First-principles data

Calculations on NH4SCN (P2_1/c, no. 14) with r2SCAN with spin–orbit coupling yield a valence-band spin-splitting energy of 0.00 meV, a spin-splitting parameter α of the valence band of 0.00 eV Å, a spin splitting Δ_CB of 0.00 meV and a linear spin-splitting coefficient of the conduction band of 0.00 eV Å.
Calculations on Pb5ZrTi4O15 (PZT 20/80) (Cmm2, no. 35) with r2SCAN with spin–orbit coupling yield a valence-band spin-splitting energy of 13 meV, a spin-splitting parameter α of the valence band of 0.40 eV Å, a spin splitting Δ_CB of 0.00 meV and a linear spin-splitting coefficient of the conduction band of 0.06 eV Å.
Calculations on Cl2Pb3S2 (C2/m, no. 12) with r2SCAN with spin–orbit coupling yield a valence-band spin-splitting energy of 0.00 meV, a spin-splitting parameter α of the valence band of 0.00 eV Å, a spin splitting Δ_CB of 0.00 meV and a linear spin-splitting coefficient of the conduction band of 0.00 eV Å.
Calculations on CuLa2S5Sc (Pnma, no. 62) with r2SCAN with spin–orbit coupling yield a valence-band spin-splitting energy of 0.00 meV, a spin-splitting parameter α of the valence band of 0.00 eV Å, a spin splitting Δ_CB of 0.00 meV and a linear spin-splitting coefficient of the conduction band of 0.00 eV Å.
With r2SCAN with spin–orbit coupling, we obtain for C36H36N2O3Zn (C2, no. 5) a valence-band spin-splitting energy of 0.00 meV and a spin splitting Δ_CB of 0.00 meV.
With r2SCAN with spin–orbit coupling, we obtain for BiO3Pt (P2_1/m, no. 11) a valence-band spin-splitting energy of 0.00 meV, a spin-splitting parameter α of the valence band of 0.00 eV Å, a spin splitting Δ_CB of 0.00 meV and a linear spin-splitting coefficient of the conduction band of 0.00 eV Å.
Calculations on BaP3 (C2/m, no. 12) with r2SCAN with spin–orbit coupling yield a valence-band spin-splitting energy of 0.00 meV, a spin-splitting parameter α of the valence band of 0.00 eV Å, a spin splitting Δ_CB of 0.00 meV and a linear spin-splitting coefficient of the conduction band of 0.00 eV Å.
With r2SCAN with spin–orbit coupling, we obtain for ordered Mg0.8Cd0.2Te (P3m1, no. 156) a valence-band spin-splitting energy of 0.00 meV, a spin splitting Δ_CB of 0.00 meV and a linear spin-splitting coefficient of the conduction band of 0.30 eV Å.
Calculations on Ca2Cs3F9Sr (P-3m1, no. 164) with r2SCAN with spin–orbit coupling yield a valence-band spin-splitting energy of 0.00 meV, a spin-splitting parameter α of the valence band of 0.00 eV Å, a spin splitting Δ_CB of 0.00 meV and a linear spin-splitting coefficient of the conduction band of 0.00 eV Å.
Calculations on CeLi2PbSe4 (P2/m, no. 10) with r2SCAN with spin–orbit coupling yield a valence-band spin-splitting energy of 0.00 meV, a spin-splitting parameter α of the valence band of 0.00 eV Å, a spin splitting Δ_CB of 0.00 meV and a linear spin-splitting coefficient of the conduction band of 0.00 eV Å.
Calculations on RhSbSe4 (C2/m, no. 12) with r2SCAN with spin–orbit coupling yield a valence-band spin-splitting energy of 0.00 meV, a spin-splitting parameter α of the valence band of 0.00 eV Å, a spin splitting Δ_CB of 0.00 meV and a linear spin-splitting coefficient of the conduction band of 0.00 eV Å.
With r2SCAN with spin–orbit coupling, we obtain for O4Rb2SrZn2 (C2/m, no. 12) a valence-band spin-splitting energy of 0.00 meV, a spin-splitting parameter α of the valence band of 0.00 eV Å, a spin splitting Δ_CB of 0.00 meV and a linear spin-splitting coefficient of the conduction band of 0.00 eV Å.
Calculations on C11H10Cl2N2O4 (P-1, no. 2) with r2SCAN with spin–orbit coupling yield a valence-band spin-splitting energy of 0.00 meV, a spin-splitting parameter α of the valence band of 0.00 eV Å, a spin splitting Δ_CB of 0.00 meV and a linear spin-splitting coefficient of the conduction band of 0.00 eV Å.
With r2SCAN with spin–orbit coupling, we obtain for Br2F11K (I4/mcm, no. 140) a valence-band spin-splitting energy of 0.00 meV, a spin-splitting parameter α of the valence band of 0.00 eV Å, a spin splitting Δ_CB of 0.00 meV and a linear spin-splitting coefficient of the conduction band of 0.00 eV Å.
Calculations on C4H4Ag2O4S (P2_1/c, no. 14) with r2SCAN with spin–orbit coupling yield a valence-band spin-splitting energy of 0.00 meV, a spin-splitting parameter α of the valence band of 0.00 eV Å, a spin splitting Δ_CB of 0.00 meV and a linear spin-splitting coefficient of the conduction band of 0.00 eV Å.
Calculations on BaScSe2F (P4/mmm) with r2SCAN with spin–orbit coupling yield a valence-band spin-splitting energy of 0.00 meV, a spin-splitting parameter α of the valence band of 0.00 eV Å, a spin splitting Δ_CB of 0.00 meV and a linear spin-splitting coefficient of the conduction band of 0.00 eV Å.
Calculations on LiH2PO2 (lithium hypophosphite) (C2/m, no. 12) with r2SCAN with spin–orbit coupling yield a valence-band spin-splitting energy of 0.00 meV, a spin-splitting parameter α of the valence band of 0.00 eV Å, a spin splitting Δ_CB of 0.00 meV and a linear spin-splitting coefficient of the conduction band of 0.00 eV Å.
With r2SCAN with spin–orbit coupling, we obtain for K3NaZn2Ge2 (Pm) a valence-band spin-splitting energy of 0.00 meV and a spin splitting Δ_CB of 7 meV.
With r2SCAN with spin–orbit coupling, we obtain for C10H14O (Cmc2_1, no. 36) a valence-band spin-splitting energy of 0.00 meV and a spin splitting Δ_CB of 0.00 meV.
Calculations on AgRhSe2 (C2/m, no. 12) with r2SCAN with spin–orbit coupling yield a valence-band spin-splitting energy of 0.00 meV, a spin-splitting parameter α of the valence band of 0.00 eV Å, a spin splitting Δ_CB of 0.00 meV and a linear spin-splitting coefficient of the conduction band of 0.00 eV Å.
Calculations on NaSn(C2O4)F·H2O (P-1, no. 2) with r2SCAN with spin–orbit coupling yield a valence-band spin-splitting energy of 0.00 meV, a spin-splitting parameter α of the valence band of 0.00 eV Å, a spin splitting Δ_CB of 0.00 meV and a linear spin-splitting coefficient of the conduction band of 0.00 eV Å.
With r2SCAN with spin–orbit coupling, we obtain for La2Si2O7 (lanthanum disilicate) (P1, no. 1) a valence-band spin-splitting energy of 5 meV, a spin-splitting parameter α of the valence band of 0.06 eV Å and a spin splitting Δ_CB of 5 meV.
Calculations on Br8CsSc2Tl (R-3, no. 148) with r2SCAN with spin–orbit coupling yield a valence-band spin-splitting energy of 0.00 meV, a spin-splitting parameter α of the valence band of 0.00 eV Å, a spin splitting Δ_CB of 0.00 meV and a linear spin-splitting coefficient of the conduction band of 0.00 eV Å.
With r2SCAN with spin–orbit coupling, we obtain for GeSe3Sn2 (P3m1, no. 156) a valence-band spin-splitting energy of 110 meV and a spin splitting Δ_CB of 120 meV.
Calculations on AlO6PaSr2 (P2_1/c, no. 14) with r2SCAN with spin–orbit coupling yield a valence-band spin-splitting energy of 0.00 meV, a spin-splitting parameter α of the valence band of 0.00 eV Å, a spin splitting Δ_CB of 0.00 meV and a linear spin-splitting coefficient of the conduction band of 0.00 eV Å.
With r2SCAN with spin–orbit coupling, we obtain for AsBaKS3 (P2_1/c, no. 14) a valence-band spin-splitting energy of 0.00 meV, a spin-splitting parameter α of the valence band of 0.00 eV Å, a spin splitting Δ_CB of 0.00 meV and a linear spin-splitting coefficient of the conduction band of 0.00 eV Å.
Calculations on Ba2SI2 (R-3m) with r2SCAN with spin–orbit coupling yield a valence-band spin-splitting energy of 0.00 meV, a spin-splitting parameter α of the valence band of 0.00 eV Å, a spin splitting Δ_CB of 0.00 meV and a linear spin-splitting coefficient of the conduction band of 0.00 eV Å.
Calculations on BK2O3Tl (Pmmn, no. 59) with r2SCAN with spin–orbit coupling yield a valence-band spin-splitting energy of 0.00 meV, a spin-splitting parameter α of the valence band of 0.00 eV Å, a spin splitting Δ_CB of 0.00 meV and a linear spin-splitting coefficient of the conduction band of 0.00 eV Å.
With r2SCAN with spin–orbit coupling, we obtain for AsCa4ClSe2 (I4/mmm, no. 139) a valence-band spin-splitting energy of 0.00 meV, a spin-splitting parameter α of the valence band of 0.00 eV Å, a spin splitting Δ_CB of 0.00 meV and a linear spin-splitting coefficient of the conduction band of 0.00 eV Å.
Calculations on BaAl2S4 (barium thioaluminate) (P4/nbm, no. 125) with r2SCAN with spin–orbit coupling yield a valence-band spin-splitting energy of 0.00 meV, a spin-splitting parameter α of the valence band of 0.00 eV Å, a spin splitting Δ_CB of 0.00 meV and a linear spin-splitting coefficient of the conduction band of 0.00 eV Å.
With r2SCAN with spin–orbit coupling, we obtain for AsI2NZn4 (I-4, no. 82) a valence-band spin-splitting energy of 0.00 meV and a spin splitting Δ_CB of 0.00 meV.
Calculations on Al2Bi3Cs3 (P2_1/m, no. 11) with r2SCAN with spin–orbit coupling yield a valence-band spin-splitting energy of 0.00 meV, a spin-splitting parameter α of the valence band of 0.00 eV Å, a spin splitting Δ_CB of 0.00 meV and a linear spin-splitting coefficient of the conduction band of 0.00 eV Å.